Q: What does r²SCAN+rVV10 give for WVS2Te2 (P3m1) (under biaxial strain of +4.5% in the (0001) plane)?
A: The calculated band gap is 0.00 eV.

Task: estimate the PBE0@PBE result for ordered Sr0.5Ca0.5O (P-6m2) (uniaxial ε_[1-100] = +2%, ε⊥ = 0).
Answer: calculated band gap 5.54 eV